The (100) surface of AgZn2BO4 (space group I-42m) (4.7 Å film) was studied in LDA, where its calculated band gap equals 1.09 eV.
The neutral La vacancy (V_La) in trigonal LaCoZn (space group P31m) (27-atom simulation cell) was studied in AM05, where its density of states within about 0.4 eV of the Fermi level equals 0.905 states/eV per atom.
A (10-10)-oriented surface of trigonal BaLa2Se3 (space group P-3m1) (15.0 Å slab) was studied in PBEsol, where its density of states within about 0.2 eV of the Fermi level equals 0.631 states/eV per atom.
The neutral S vacancy (V_S) (site 3 of 6) in rhombohedral Zn7S6Te (space group R3m) (42-atom supercell, elemental reference states) was studied in r2SCAN, where its formation energy equals 4.20 eV.
A (001)-oriented surface of tetragonal Mg4YPt2 (space group P42/mnm) (6.7 Å slab) was studied in HSE06 (remark: doubtful), where its density of states within about 0.2 eV of the Fermi level equals 0.449 states/eV per atom.
trigonal PtAgF6 (space group P-31c) was studied in r2SCAN+SOC (remark: doubtful: it includes the strain energy of another functional's geometry), where its formation energy equals -1.48 eV/atom.
Within HSE06, a (100)-oriented surface of monoclinic Ti3MoN2 (space group C2/m) (12.7 Å slab) is found to have a density of states within about 0.2 eV of the Fermi level of 0.351 states/eV per atom.
Te substituting for P in MgNiP (space group P63/mmc) (1 in 8) was studied in TPSS (remark: doubtful: it includes the strain energy of another functional's geometry), where its substitution energy equals 1.03 eV.
A (001)-oriented surface of orthorhombic Ti5TaRu6 (space group Immm) (19.5 Å slab) was studied in HSE06 (remark: doubtful: it includes the strain energy of another functional's geometry), where its surface energy equals 2.83 J/m2.
Substitutional Zn on the Si site (Zn_Si) in tetragonal Mg2LaSi2 (space group P4/mmm) (on 1 of 16 sublattice sites) was studied in PBEsol, where its substitution energy equals 0.66 eV.
Within rev-vdW-DF2, HfTaV2S8 (space group P2/m) is found to have a net magnetic moment of 0.20 μB/atom.
A (11-20)-oriented surface of rhombohedral BaPtZnIn (space group R3m) (9.0 Å slab) was studied in vdW-DF3-opt2, where its work function equals 3.40 eV.
trigonal CoPtCu4 (space group P-3m1) was studied in EAM (force field), where its shear modulus (Hill average) equals 46.01 GPa, its Young's modulus (Hill average) equals 124.1 GPa, its elastic constant C11 equals 221.8 GPa, its elastic constant C12 equals 110.2 GPa, its elastic constant C13 equals 82.91 GPa and its elastic constant C33 equals 235.8 GPa.
Substitutional Ti on the Sc site (Ti_Sc) in tetragonal Sc2AgZn (space group P4/mmm) (on 1 of 16 sublattice sites) was studied in HSE06, where its density of states within about 0.4 eV of the Fermi level equals 0.531 states/eV per atom, its spin polarisation near the Fermi level equals 1.46 %, its net spin moment of the cell equals 2.455 μB and its largest spin moment on one atom equals 1.573 μB.
Within r2SCAN, the neutral Zn vacancy (V_Zn) (14-fold site) in tetragonal BaLa2Zn3 (space group P4/mmm) (24-atom simulation cell) is found to have a density of states within about 0.4 eV of the Fermi level of 0.934 states/eV per atom.
Substitutional Mo on the Nb site (Mo_Nb) (site 1 of 2) in monoclinic Nb3Ni5Sb5 (space group C2) (on 1 of 6 sublattice sites) was studied in HSE06, where its substitution energy equals 1.81 eV.